Simulation summary

Formula  Symmetry  System  Theory  Remark  Result
Rb2PdSe2  No. 71  neutral Se interstitial, 35-atom supercell, elemental reference states  hybrid DFT (HSE06)  doubtful: it includes the strain energy of another functional's geometry  defect formation energy 0.73 eV
(110)-oriented CoNi5 surface  No. 123  6.9 Å thick layer  DFT (PBEsol)  -  surface energy 2.72 J/m²
RbAgInCl6  C2  -  DFT (r2SCAN)  -  DOS within ~0.2 eV of E_F 0.606 states/eV per atom
rock salt scandium monoselenide  -  Rh-on-Sc substitution, 1-in-16 replacement  DFT (r2SCAN)  -  DOS within ~0.4 eV of E_F 0.572 states/eV per atom
LaYIn6  No. 123  Zn-on-In substitution (next to 8 In, 2 La and 2 Y), 1-in-24 replacement  DFT (PBEsol)  -  DOS within ~0.4 eV of E_F 0.458 states/eV per atom
(10-10)-oriented LiTl2TiCl6 surface  No. 148  8.0 Å thick layer  hybrid DFT (HSE06)  -  IP 5.81 eV
K5LiSb2  No. 166  -  MACE-MPA-0 (machine-learned potential)  -  bulk modulus K 15 GPa
In3Al2N3As2  Cm  neutral Al vacancy (3-fold site), 30-atom cell, from the pure elements  DFT (r2SCAN)  -  defect formation energy 4.82 eV